Simulation summary

Compound & Space group & Theory & R at λ = 450 nm [%] & R at λ = 550 nm [%] & R at λ = 633 nm [%] & R at λ = 650 nm [%] \\
\hline
A-site-ordered perovskite YCu$_{3}$Mn$_{4}$O$_{12}$ & - & r2SCAN+U & 28 & 22 & 24 & 25 \\
CuAl & P2$_{1}$2$_{1}$2$_{1}$ & r²SCAN & 74 & 75 & 74 & 74 \\